Simulation summary

Crystal & Symmetry & Method & DOS near E$_F$ (about ±0.4 eV) [states/eV per atom] \\
\hline
Cr1 Ir4 Ta8 V3 & Pm$\bar{3}$m & OFR2 & 0.643 \\